DFT results

compound, space group, system, theory, remark, result
cubic C4Mo3Ta, #221, -, PET-MAD-S 1.6 (machine-learned potential), -, formation energy -0.10 eV/atom
trigonal AuRhSn2(10-10) slab, #164, 10.8 Å film, PET-OMAD-S (machine-learned potential), -, surface energy 0.90 J/m2
Y2C3N6, C2/m, "As substituting for N (site 2 of 3), 16.7% As", r2SCAN0, -, calculated widest gap near the Fermi level 2.966 eV; calculated gap between filled and empty levels 2.966 eV
Mg2RhAl4Ge2, C2/m, "neutral Rh-on-Ge antisite, 36-atom cell, from the pure elements", DFT-LDA, doubtful: it includes the strain energy of another functional's geometry, formation energy -1.36 eV
trigonal Cd2Se3Zn(10-10) slab, #157, 12.6 Å film, DFT (PBEsol), -, ionization energy 5.76 eV
rhombohedral Ge3La2Se5Y6, #166, -, PET-OMat-S (machine-learned potential), -, elastic constant C44 52.18 GPa; highest zone-centre vibration of the computed cell 201.4 cm⁻¹; energy of mixing from La8Ge3Se5 and Y8Ge3Se5 in the R-3m structure 38.02 meV/atom; Poisson's ratio (Hill average) 0.253; longitudinal speed of sound in a polycrystal 4.539 km/s; transverse speed of sound in a polycrystal 2.612 km/s
rhombohedral C3Nb2Ta2(11-20) slab, #166, 7.8 Å film, HISS, -, work function 3.67 eV
monoclinic Mn2NbS6, #12, "nanosheet, 1 layer", r2SCAN+D3(BJ), -, calculated band gap 0.00 eV
orthorhombic CuMg5Rh6, #71, -, HSE12, -, calculated band gap 0.00 eV
trigonal Br6GeScTl(11-20) slab, #149, 7.0 Å film, HISS+SOC, -, electron affinity 3.33 eV
orthorhombic Al12Nb2TiW, #35, "Va_Nb^× center (site 1 of 2), 48-atom cell, from the pure elements", DFT-LDA, doubtful: it includes the strain energy of another functional's geometry, formation energy 2.61 eV
MnPdP, P4/nmm, "(100) surface, 7.3 Å film", HSE12s, doubtful: it includes the strain energy of another functional's geometry, surface energy -0.16 J/m2